According to DFT-r2SCAN, an O atom (bonded to 3 Ga; 3.97 Å from the defect) at an O vacancy (charge 0; the missing O was bonded to 1 Ga and 2 Zn; nearest metals Zn at 1.7 Å, Ga at 1.9 Å, Zn at 2.5 Å, Zn at 3.3 Å and Ga at 3.8 Å) in low-density amorphous structure of InGaZnO4 at 5.53 grams per cubic centimetre (remark: not checked against measurements; a learned potential made the glass; it may ionize in a larger cell; with the core hole its sign may differ) has a ΔEB(O 1s, initial state) with respect to the pristine-film O average of -0.26 eV and a ΔEB(O 1s, initial state) with respect to the same site in the defect-free cell of -0.11 eV.